DFT results

- Sb$_{4}$SeS$_{5}$ [Cm], 2D form, 1 layer thick: PET-OMAD-S+D3(BJ) (machine-learned potential) cleavage energy 0.59 J/m2
- SnO$_{2}$ [I4/m], (100)-oriented surface, film thickness 10.8 Å: rigid-ion Morse (force field) surface energy 1.26 J/m2
- CdHg$_{2}$Zn$_{3}$Se$_{3}$Te$_{3}$ [P31m]: PET-OMAD-S+D3(BJ) (machine-learned potential) volume 27.2 Å³/atom
- WSiC$_{2}$ [P3m1], neutral Si antisite on the C site (next to 3 Si and 1 W), 32-site supercell: DFT (PBEsol) density of states within about 0.4 eV of the Fermi level 0.354 states/eV per atom
- cuprite Cu$_{2}$O, (111)-oriented surface, film thickness 4.9 Å: PBE+U (remark: doubtful: it includes the strain energy of another functional's geometry) surface energy 0.68 J/m2
- CdZnO$_{2}$ [Pmc2$_{1}$], (010)-oriented surface, film thickness 12.0 Å: DFT (PBEsol) surface energy 0.86 J/m2
- Sn$_{3}$SiO$_{8}$ [C2]: SevenNet-0 (machine-learned potential) volume 18.0 Å³/atom
- TiSiC$_{2}$ [R3m], neutral interstitial C, 28-site supercell: DFT (PBE) calculated gap between filled and empty levels 0.063 eV
- MnNiO$_{2}$ [P4/mmm], (110)-oriented surface, film thickness 8.7 Å: DFT-LDA (remark: not the ground state) work function 3.97 eV
- MgCu2-type SrPt$_{2}$: r2SCAN meta-GGA density of states within about 0.4 eV of the Fermi level 0.530 states/eV per atom
- Sb$_{2}$Se$_{2}$Te [R3m], 2D form, 2 layers thick: DFT-LDA (remark: doubtful) ionization energy 4.88 eV
- InGa$_{4}$Al$_{3}$Sb$_{6}$As$_{2}$ [Pm]: PET-OMat-S (machine-learned potential) shear modulus (Hill average) 28.26 GPa, Young's modulus (Hill average) 70.81 GPa, highest zone-centre vibration of the computed cell 317.7 cm⁻¹, energy of mixing from InGa4Al3As8 and InGa4Al3Sb8 in the Pm structure 12.93 meV/atom
- Ta$_{5}$NbN$_{6}$ [P-62m], (10-10)-oriented surface, film thickness 4.5 Å: DFT (PBEsol) surface energy 3.62 J/m2
- Sn$_{2}$Si$_{4}$C$_{5}$Ge [P3m1]: DFT (PBEsol) energy of formation 0.39 eV/atom
- SnGe$_{7}$ [Pmm2], As substituting for Sn, 1/4 substitution: DFT-LDA lattice constant a 4.045 Å, lattice constant b 13.19 Å, lattice constant c 7.032 Å, mean distance from the doped site to its 4 nearest neighbours 2.508 Å, change in volume per atom -0.750 %
- PbLi$_{2}$Sn [Fm-3m], (110)-oriented surface, film thickness 7.4 Å: DFT (PBE) work function 3.94 eV